Calculated properties

nonpolar orthorhombic Pbcn HfO2 co-doped with 3.12% Sc on the cation sublattice and 1.56% H on the anion sublattice, fully relaxed, single Hf31ScO63H SQS
functional: DFT (PBEsol)
remark: not checked against measurements
ΔE vs. Pca2_1: 70.1 meV per formula unit

non-crystalline In–Ga–Zn oxide with [In]:[Ga]:[Zn] = 3:1:1, Zn atom (bonded to 4 O; 2.68 Å from the defect) at interstitial H (charge +1; as a hydroxyl; nearest metals Ga at 2.4 Å, Zn at 2.4 Å, Zn at 2.7 Å, In at 3.0 Å and In at 3.2 Å)
functional: DFT (r2SCAN)
remark: not checked against measurements; a learned potential made the glass; without the cell's charged background, about 0.2 eV higher per unit of positive charge; with the core hole its sign may differ
Zn 1s binding energy shift without final-state effects, relative to the Zn average in the defect-free film: -0.23 eV
initial-state Zn 1s core-level binding energy shift relative to the same atom in the defect-free structure: 0.21 eV

zincite (zinc(II) oxide), Ag_Zn-V_O, charge 0, spin 1/2, about Cs symmetry, nucleus: O with 4 Zn at 1.95 to 1.99 Å, 3.49 Å from the atom with the most spin, mean of 2 alike
functional: PBEsol on HSE06 geometries
remark: this charge is never the stable one
¹⁷O A_iso: -12.1 MHz
¹⁷O anisotropic HFCC A_aniso (A∥ = A_iso + 2A_aniso): -4.90 MHz
¹⁷O NQCC: -0.64 MHz
site spin magnetisation (Voronoi-cell integration): 0.032 electrons

Mo self-diffusion along the coincidence interface of Mo(110) with Ti(0001), matched at 15:14 surface cells, rotated by 0.4°, Ti strained by 1.4% and -0.6%
functional: DFT (PBEsol)
remark: the same calculation in r2SCAN missed its lab check; an idealized interface; metastable, as the host can rebuild around the defect
VFE of Mo: 2.69 eV

clean adatom-reconstructed Si(111)-2×2, reaction Si3H8(g) → SiH(SiH3)2* + H* (dissociative adsorption; SiH(SiH3)2 goes to the Si adatom and H to the Si rest atom) at an adatom and the nearest rest atom (bare Si and bare Si), in-plane supercell area of 1.54 nm²
functional: HSE06-D3(BJ)//r2SCAN+rVV10
remark: r2SCAN+rVV10 missed its lab check on barriers
activation energy Ea measured from the adsorbed state: 0.57 eV
energy of the transition state with respect to the infinitely separated reactants: -0.07 eV
backward energy barrier: 2.41 eV
overall barrier Eb (biggest climb from any state to a downstream state in the energy diagram): 0.57 eV

TaN(001)/a-HfO2/TaN(001) stack with 4.8 extra O atoms per nm², N atom (bonded to 5 Ta at 2.11 to 2.34 Å and 1 Hf at 2.51 Å; 3.0 Å from the defect's centre; 0.4 Å outside the electrode's outer plane) at H on O's site (1.9 Å into the amorphous HfO2 from the electrode's outer plane) in a stack
functional: PBEsol ΔSCF on r2SCAN geometries
remark: atoms' shifts narrowly missed their lab check; one small model of the interface; the stack has a lower, rebuilt form; includes a wider rearrangement of the stack; atoms move off their sites
N 1s core-electron binding energy (CEBE) from the Fermi level, with one-line calibration to experiment: 398.03 eV
N 1s core-level shift relative to the mean binding energy inside the defect-free electrode: -0.27 eV
initial-state part of ΔEB(N 1s) w.r.t. the mean EB of interior electrode sites with the defect absent: -0.25 eV
screening term of ΔBE(N 1s) vs. avg. BE inside the electrode without the defect: -0.02 eV

Ti3SiC2 (space group P63/mmc), neutral Si vacancy, removed Si referred to the pure element
functional: DFT (r2SCAN)
remark: not checked against measurements
E_form: 2.00 eV

decomposition of surface-bound RuF5 to surface-bound RuF4 and F on Ru(0001) with 4.9 coadsorbed C2H5 per nm², in-plane cell area 1.02 nm²
functional: r2SCAN+rVV10//rev-vdW-DF2
remark: the same calculation in rev-vdW-DF2 missed its lab check on clean surfaces' barriers; the layer rearranges into a higher form than its reference, and a lower one may exist; the layer has a lower arrangement that the search missed; the search may have missed a lower arrangement of the layer; further bonds break past the saddle
activation energy from the adsorbed reactant: 0.42 eV

P21/c ZrO2 with 12.5% of the cations replaced by Al, charge-balanced by O vacancies at 3.12% site concentration, epitaxial constraint: polar phase (001), biaxial strain -2%, orientation of lowest energy for this phase, 1 SQS, Zr28Al4O62
functional: r2SCAN+rVV10
remark: not checked against measurements
εr^S (static, mean): 21.9
clamped out-of-plane static dielectric constant with the long axis normal to the film and the 2-fold axis in-plane: 16.6
mean optical dielectric constant: 4.73
ε_min^S (static, smallest principal value): 16.2
middle eigenvalue of the static dielectric tensor at fixed strain: 19.5
highest principal static relative permittivity at constant strain: 30.2

the reaction N2H4* → NH2NH* + H* on Ir(211) precovered with 9.1 NH per nm², 1.09 nm² cell
functional: harmonic transition-state theory on r2SCAN+rVV10//rev-vdW-DF2
remark: the same calculation in rev-vdW-DF2 missed its lab check on clean surfaces' barriers; the layer rearranges into a higher form than its reference, and a lower one may exist
log10(kf/s⁻¹) at 200 °C: 0.1
log10(kf/s⁻¹) at 300 °C: 2.5
log10(kf/s⁻¹) at 400 °C: 4.2
log10 kb (s⁻¹ per site, unit coverages) at 300 °C: 4.1

TaC (tantalum monocarbide) (space group Fm-3m), Sb_i diffusion
functional: DFT (r2SCAN)
remark: not checked against measurements
migration energy for three-dimensional diffusion: 4.29 eV
solution energy at the highest saddle point, relative to bulk Sb: 17.65 eV
E_int − E_min, with E_int for the true interstitial and E_min for the lowest-energy form, on a host site: 3.17 eV
direct interstitial hopping barrier (no intermediate substitutional configuration): 1.23 eV

amorphous In-Zn-O with In:Zn = 2:1, In atom (bonded to 5 O at 2.09 to 2.24 Å), quenched sample no. 5, free of defects
functional: DFT (r2SCAN)
remark: such values missed their lab check, which had only other elements; a learned potential made the glass
nuclear quadrupole interaction constant C_Q(¹¹⁵In): 187 MHz
quadrupole asymmetry parameter η: 0.57

HfO2 (space group Pca21), Si on Hf's site next to Ti on Hf's site, charge -3, spin 3/2, about C1 symmetry, nucleus: Ti with 7 O at 2.19 to 2.40 Å, part of the defect and with the most spin
functional: PBEsol on HSE06 geometries
remark: transition-metal guests' couplings missed their lab check; a state with opposed spins is lower; the ground state is unsure; the electron may be partly the host's own; the orbital term is left out, and may be large
dipolar hyperfine constant T for ⁴⁷Ti (A∥ = a_iso + 2T): -1.58 MHz

tungsten incorporated on the ruthenium sublattice at the Σ5 (210) symmetric tilt grain boundary about [001] in CsCl-type RuAl, 2.51 solute atoms/nm²
functional: DFT (r2SCAN)
remark: the solute changed the boundary's structure
shortest W–Ru interatomic distance: 2.57 Å
min. W-W interatomic distance, d_min: 2.98 Å
shortest W–Al interatomic distance: 2.99 Å
Δδn (normal expansion, relative to clean GB): 0.03 Å

a free-standing (100) film of 8 cation layers cut from tetragonal (P42/nmc) Hf0.5Zr0.5O2, indexed on a 3.6 × 3.6 × 5.2 Å cell, Hf and Zr in alternate planes, with 3 × (O replaced by 2 F) on each face per 37 Å² cell
functional: r2SCAN+rVV10
remark: not checked against measurements; it may have no barrier to the lower form; only metastable; the k-mesh can miss a band edge
depth of the conduction band minimum below the lower of the two surface vacuum levels: 5.14 eV

AlN(10-10) with one NH2 on each surface Al atom and one H on each surface N atom, C atom (in C9H24HfN3; bonded to 3 H and N; one of 3 alike) of the adsorbed product of the step N-H* + Hf(NEtMe)4 → N-Hf(NEtMe)3* + HNEtMe, adsorbate coverage of 1.08 per nm²
functional: HSE06 ΔSCF on r2SCAN+rVV10 geometries
remark: not checked against measurements; the product may have lower forms
core-level shift of C 1s, referenced to C bonded to 3 H and N in isolated Hf(NEtMe)4, mean of 4 such atoms: -1.58 eV

polar Pca2₁ ZrO2 with anion-site C at 3.12% and charge-compensating O vacancies at 3.12% of the O sites, Zr32C2O60 supercell, zero stress
functional: DFT (r2SCAN)
remark: not checked against measurements
unit-cell parameter a: 5.260 Å
lattice constant b: 5.098 Å
c-axis length: 5.119 Å

one Ir dopant at a first-layer Rh lattice site of the Rh(100) slab
functional: r2SCAN+rVV10 on rescaled rev-vdW-DF2 geometries
remark: the same calculation in rev-vdW-DF2 missed its lab check on pure metals
E_f(Ir_Rh) with respect to solid Ir and Rh: 0.19 eV
segregation energy E_seg with respect to the same type of site at a depth of 3.7 Å (negative if this site is favoured): 0.26 eV

Ti2CN (space group I4_1/amd), F at a vacancy trap on the Ti sublattice, F surrounded by 5 Ti and 1 C, with matrix C pushed off the regular sites
functional: r2SCAN+rVV10 on rescaled r2SCAN geometries
remark: not checked against measurements; the lowest interstitial has a host atom off its site, which may take a high barrier to reach; in the undisturbed crystal it would dissolve less, bind to vacancies much more strongly and perhaps move faster
ZPE-uncorrected E_bind(F_i–vacancy) with attraction taken as positive: 4.02 eV
trapping energy of interstitial fluorine at the vacancy (positive if trapping is favourable, including r2SCAN zero-point energy): 4.02 eV

reaction SiCH3* + H* → CH4* + Si* on Si-terminated tetragonal MoSi2(112) precovered with 14.5 O per nm², in-plane cell area 1.24 nm²
functional: r2SCAN+rVV10//rev-vdW-DF2
remark: the same calculation in rev-vdW-DF2 missed its lab check on clean surfaces' barriers; the surface itself rearranges; the layer rearranges into a higher form than its reference, and a lower one may exist; the layer has a lower arrangement that the search missed; may include a further rebuilding of the surface
reverse Ea relative to isolated adsorbed products: 1.61 eV

(111) surface of SrF2, reaction Sr(NH3)* + 2 F* → Sr vacancy + SrF2(NH3)(g) at a top Sr atom (originally bonded to 7 F), surface area of 1.29 nm² per cell
functional: ωB97M-V//r2SCAN+rVV10
remark: not checked against measurements
energy change on desorption of the etch product: 6.56 eV

lanthanum-doped rocksalt ZnO, dopant site fraction 8.33%, compensating cation-vacancy site fraction 4.17%, fully relaxed, single Zn42La4O48 SQS
functional: r2SCAN+rVV10
volume per cation site: 20.71 Å³

elementary step SiH2Cl2* → SiHCl2* + H* on tetragonal WSi2(112) (Si termination) with N(CH3)2 pre-adsorbed at 4.0 per nm², in-plane cell area 1.24 nm²
functional: RPBE//rev-vdW-DF2
remark: the barrier may be too high, as the path starts above the reactants' lowest state; the reactant is unbound in this method, so this means little
activation energy from the adsorbed reactant: 1.83 eV

amorphous Ga-Zn-O with Ga:Zn = 1:2, Zn atom (bonded to 4 O; to 5 O without the defect; 2.16 Å from the defect) at an O vacancy (charge 0; the missing O was bonded to 1 Ga and 3 Zn; nearest metals Zn at 1.5 Å, Ga at 1.7 Å, Zn at 2.2 Å, Zn at 2.2 Å and Zn at 3.3 Å)
functional: DFT (r2SCAN)
remark: not checked against measurements; a learned potential made the glass; with the core hole its sign may differ
Zn 1s binding energy shift without final-state effects, relative to the Zn average in the defect-free film: 0.39 eV
initial-state Zn 1s core-level binding energy shift relative to the same atom in the defect-free structure: 0.42 eV

the aqueous cleavage of the Si-C bond of Si(OH)3-CH3 (a cluster model of a low-k organosilicate) by OH⁻, 6 further explicit waters, etchant at 1 mol/L, associative path
functional: LC-ωPBE-D3(BJ)/SMD//B3LYP-D4
remark: this method missed its lab check; B3LYP-D4 and ωB97M-V disagree, so the saddle may be misplaced
overall free-energy barrier ΔG‡ (25 °C, largest climb from the reactants or any earlier minimum): 150.6 kJ mol⁻¹
log10 of the per-bond transition state theory rate in s⁻¹ at 25 °C in 1 M etchant: -13.6

F-43m phase of BP with C-for-B substitution at 3.12% of the B positions (doping level 1.3×10²¹ cm⁻³), periodically repeated neutral dopants, lattice constants fixed at the undoped r2SCAN values, no SOC
functional: LAK on r2SCAN geometries
remark: the same calculation in HSE06 missed its lab check
theoretical band gap change of the undoped host at the same electron concentration in a jellium background: -0.011 eV
electron optical mass in the jellium-doped pure host at equal carrier density: 0.416 m_0
unscreened plasma energy ħω_p of the undoped host at the same electron density in jellium: 2.11 eV

bare β-Ga2O3(010), etch step *OH + *OH → *O + H2O(g) (H2O forming from OH and a neighbouring OH; once the site has reacted with 2 HCl), 1.37 nm² cell
functional: r2SCAN+rVV10
remark: the saddle covers only a later part of the step; the surface is metastable, as it has a lower form; charges from the smooth valence density
net atomic charge of the reacting H in the TS from Bader analysis: 0.69 e

Be-alloyed rock-salt CaO containing 1 Be in place of Ca per 16 formula units, relaxed to zero stress, R3m symmetry, referred to the pseudocubic cell with a ≤ b ≤ c
functional: r2SCAN+rVV10
remark: not checked against measurements; includes local shifts around the defects
polar displacement parallel to a averaged over calcium sites: 0.031 Å
average b-axis polar displacement of calcium atoms: 0.031 Å
average polar shift of Ca in the c direction: 0.031 Å
ionic dipole moment per unit volume from formal charges: 13.8 μC/cm²

fluorinated α-Al2O3(0001) with 10.2 F/nm², top Al atom (originally bonded to 3 F and 3 O) carrying 2 py (py = pyridine), with surface reconstruction, 1.37 nm² surface cell
functional: r2SCAN+rVV10
remark: a state may be metastable; the surface has many rebuilt forms, and lower ones may exist
outward relaxation of the Al atom: 0.92 Å

amorphous In2O3, In atom (neighbours O at 2.10, 2.12, 2.13 and 2.23 Å; H at 1.84 Å; nearest metal In at 3.14 Å; 1.84 Å from the defect) at interstitial H (charge -1; as H on metal; nearest metals In at 1.8 Å, In at 2.0 Å, In at 3.1 Å, In at 3.2 Å and In at 3.2 Å)
functional: DFT (r2SCAN)
remark: such values missed their lab check, which had only other elements; a learned potential made the glass; usually not the lowest form at this charge
nuclear quadrupole interaction constant C_Q(¹¹⁵In): 268 MHz
quadrupole asymmetry parameter η: 0.50

InAlP2 (space group P-4m2) in which Mg replaces 3.12% of the In atoms (3.4×10²⁰ cm⁻³), ordered-alloy model without spin-orbit coupling, periodic arrangement of neutral dopant atoms, undoped bulk r2SCAN cell dimensions
functional: DFT (r2SCAN)
remark: not checked against measurements
hole–dopant scattering potential (rms matrix element × cell volume) for states 0.48 Å⁻¹ apart and 0.17 eV from the band edge: 85 eV Å³

near-interface O vacancy in GeO2/Ge(110), 3.3 Å from interface 1 on the amorphous GeO2 side, bonded to 2 Ge atoms, EF at the valence-band top of Ge, relative to molecular O2
functional: HISS
remark: one site in one model; not checked against measurements
E^f (q = 0): 3.05 eV